Calculated properties

Compound, Symmetry, Functional, Fraction of the phonon thermal conductivity carried by interband tunneling at 300 K (r2SCAN BTE) [%], Ratio of the largest to the smallest principal lattice thermal conductivity at 300 K calculated with r2SCAN, Lowest directional κL at 300 K (r2SCAN) [W/m·K], Mode-averaged phonon linewidth normalized by frequency at 300 K with the r2SCAN meta-GGA [%], Directionally averaged lattice thermal conductivity κL at 300 K from the r2SCAN phonon BTE [W/m·K]
Rb2Pb2Pt2O7, P-1, Boltzmann equation in r2SCAN, 13.14, 4.47, 0.94, 2.0, 2.10
9R-barium germanate, -, Boltzmann equation in r2SCAN, 7.14, 1.03, 5.05, 2.2, 5.09